Calculated properties

Compound  Symmetry  Functional  Result
Y4Ir2Ga  R-3m  DFT (r2SCAN)  NN Y–Ir separation 2.91 Å; NN Y–Ga separation 3.02 Å
Ti6NiAs2  P-62m  DFT (r2SCAN)  NN Ti–Ni separation 2.41 Å; NN Ti–As separation 2.65 Å
intermetallic PrNiZn  P-62m, no. 189  DFT (r2SCAN)  NN Ni–Zn separation 2.53 Å; NN Pr–Ni separation 2.90 Å
intermetallic K2In3  I4/mmm, no. 139  DFT (r2SCAN)  NN In–In separation 2.79 Å; NN K–K separation 3.32 Å; NN K–In separation 3.64 Å
LaAm3N4 (lanthanum americium nitride)  Cmmm, no. 65  DFT (r2SCAN)  NN Am–N separation 2.45 Å; NN La–N separation 2.61 Å
intermetallic ZrInBi  P4/nmm, no. 129  r²SCAN+rVV10  NN Zr–Bi separation 3.02 Å; NN In–In separation 3.21 Å
Ti3IrN  Imma  DFT (r2SCAN)  NN Ti–N separation 2.08 Å; NN Ti–Ir separation 2.48 Å
Mg3InTe4 (magnesium indium telluride)  I-42m, no. 121  r²SCAN+rVV10  NN Mg–Te separation 2.77 Å; NN In–Te separation 2.99 Å